Calculated properties

When a surface Ge atom (bonded to 3 Ge, and to N of the adsorbate; 0.6 Å below the adsorbate-free surface's top heavy atom; one of 3 alike) beside the adsorbed product of the step Hf(NEtMe)4 → Hf(NEtMe)3* + NEtMe* on p(2×2) asymmetric-dimer reconstruction of clean Ge(100) (coverage 0.78 per nm²) is calculated with r2SCAN+rVV10 (remark: the product may have lower forms), the shortest bond length Ge-Ge is 2.45 Å, the longest bond length Ge-Ge is 2.55 Å and the bond length Ge-N (to the adsorbate) is 2.02 Å.